| Crystal | Symmetry | Functional | ρ<sub>calc</sub> [g/cm3] | Signed distance to the hull of all other phases (positive above) [meV per atom] | Cohesion energy [eV per atom] | DOS at E<sub>F</sub> [per eV per atom] |
|---|---|---|---|---|---|---|
| tetragonal EuNiSi<sub>3</sub> | I4mm | DFT (PBE) | 5.95 | -31 | 4.67 | 0.45 |